Computed values

| crystal | symmetry | theory | remark | energy of mixing from BaSr2Ca3 and BaLa2Ca3 in the P4/mmm structure [meV/atom] |
|---|---|---|---|---|
| Ba2Sr3LaCa6 | I4mm | PET-OMat-S (machine-learned potential) | doubtful: the cell and its end members may not have kept one structure | 11.38 |